Calculated properties

Formula; Space group; System; Theory; Remark; Result; observed
Ta2Ge; I4/mcm; -; GGA-PBEsol; -; energy of formation -0.34 eV per atom; -
HgGa₄As₄S; R3m; -; r2SCAN+rVV10; doubtful: it includes the strain energy of another functional's geometry; energy of formation -0.41 eV per atom; -
CaZnTeO₅; C2/c; neutral antisite zinc on the tellurium sublattice, calculated in a cell of 32 atoms; HSE; -; "theoretical widest gap near the Fermi level 2.078 eV; theoretical gap between filled and empty levels 0.667 eV; net spin moment of the cell 2 μB; largest spin moment on one atom 0.899 μB"; -
polar orthorhombic HfO₂; Pca2₁; tungsten incorporated on the hafnium sublattice, 1 in every 8 substituted; r²SCAN; -; net spin moment of the cell 2 μB; -
CsCl-type TiZn; -; neutral vacancy on the zinc sublattice, calculated in a cell of 32 atoms; LDA; -; theoretical gap between filled and empty levels 0.000 eV; -
thortveitite-type Sc₂Ge₂O₇; C2/m; sulfur incorporated on the oxygen sublattice (site 2 of 3), 1 in every 21 substituted; HSE; -; "theoretical widest gap near the Fermi level 5.239 eV; theoretical gap between filled and empty levels 5.239 eV"; -
ScInAl₂N₄; Pmm2; zinc incorporated on the aluminum sublattice (site 1 of 2), 1 in every 8 substituted; M08-HX; doubtful: the cells may be in different spin or electronic states, so their differences needn't come from the stated change; "theoretical widest gap near the Fermi level 3.744 eV; net spin moment of the cell 0.000 μB; largest spin moment on one atom 0.000 μB"; -
InAlAsSb; R3m; (11-20) surface, 10.8 Å film; r²SCAN; -; ionization potential 5.02 eV; -
SrAu₂Al₂; P4/nmm; neutral vacancy on the strontium sublattice, relative to the pure elements, supercell of 40 atoms; OFR2; doubtful: it includes the strain energy of another functional's geometry; defect formation energy 3.46 eV; -
Cs₂KCdF₆; C2/m; neutral interstitial oxygen atom, calculated in a cell of 30 atoms; HSE03; -; density of states within about 0.4 eV of the Fermi level 0.490 states/eV per atom; -
PuSi (001); Pnma; 5.6 Å thick film; r²SCAN; -; work function 3.47 eV; -
Nb2MoGa2; P4/mbm; (101) surface, 6.2 Å film; HSE; -; theoretical band gap 0.00 eV; -
Zr₄GaSb; P4/mcc; neutral vacancy on the gallium sublattice, relative to the pure elements, supercell of 24 atoms; HSE; doubtful: it includes the strain energy of another functional's geometry; defect formation energy 3.22 eV; -
BeZnTe₂ (010); Cm; 8.2 Å thick film; HISS; -; electron affinity 3.04 eV; -
K₂BC₃N₃ (010); Fdd2; 13.3 Å thick film; HSE; -; ionization potential 4.14 eV; -
FeAl₆; Cmcm; manganese incorporated on the iron sublattice, 1 in every 4 substituted; r²SCAN; -; density of states within about 0.4 eV of the Fermi level 0.294 states/eV per atom; -
TlO₄Br (001); Pnma; 11.4 Å thick film; GGA-PBEsol; -; ionization potential 7.55 eV; -
TiCoAl₄; Amm2; -; v2-sregTM; -; density of states within about 0.4 eV of the Fermi level 0.558 states/eV per atom; -
Pb₃SSeTe; P3m1; bismuth incorporated on the selenium sublattice (site 2 of 2), 1 in every 6 substituted; vdW-DF; doubtful; "net spin moment of the cell 0.001 μB; largest spin moment on one atom 0.000 μB"; -
HfZrCN (112̄0); P3m1; 4.8 Å thick film; HSEsol; -; density of states within about 0.2 eV of the Fermi level 0.436 states/eV per atom; -
Ti₂RhSi₂; P4/mbm; neutral antisite silicon on the rhodium sublattice, calculated in a cell of 30 atoms; HSE; -; density of states within about 0.4 eV of the Fermi level 0.434 states/eV per atom; -
NbMoN₂; P6₃/mmc; -; LDA; doubtful: it includes the strain energy of another functional's geometry; energy of formation -1.39 eV per atom; -
Zr4NiS8; C2/m; neutral C interstitial, 26-atom cell, from the pure elements; r²SCAN; -; defect formation energy 5.19 eV; -
V4NiGaC2; P-6m2; Al substituting for Ga, 1 in 4; TM; -; density of states within about 0.4 eV of the Fermi level 0.611 states/eV per atom; -
Na₂MgSnSe₄ (100); I4̄; 6.9 Å thick film; HISS; doubtful: it includes the strain energy of another functional's geometry; surface energy 0.34 J/m²; -
Cd2Zn3O5; Imm2; Cu substituting for Zn (site 1 of 2), 1 in 9; N12; doubtful: it includes the strain energy of another functional's geometry; substitution energy 2.74 eV; -
Pd₅Te (110); C2/m; 9.2 Å thick film; optB86b-vdW; -; theoretical band gap 0.00 eV; bulk Pd5Te (phase not stated): band gap = 0 eV (a metal, no gap)
Li₃As (0001); P6₃/mmc; 3.9 Å thick film; r²SCAN; -; electron affinity 1.64 eV; -
Ru₂Ir₃Co₂ (001); C2/m; 15.6 Å thick film; r²SCAN; -; theoretical band gap 0.00 eV; -
Ag3Br4Cl; Cm; -; GGA-PBEsol; -; volume 26.0 Å³ per atom; -
Ta2NbAl9; I4/mmm; Si substituting for Al (site 4 of 4), 1 in 36; GGA-PBEsol; -; substitution energy 0.22 eV; -
NbV₃O₁₀; Pm; -; rev-vdW-DF2; doubtful; mean electron mass 1.57 electron masses; -